Computed values

Task: estimate the HSE06 result for a neutral O monovacancy in Cs2Sn2O3 in R-3m (28-atom supercell, elemental reference states) (remark: doubtful: it includes the strain energy of another functional's geometry).
Answer: ΔE_f 3.94 eV

Q: What does vdW-DF2 give for a neutral H interstitial in Ba2FeBiO6 in I4/mmm (30-atom supercell, elemental reference states) (remark: not the ground state; doubtful: it includes the strain energy of another functional's geometry)?
A: The ΔE_f is 0.25 eV.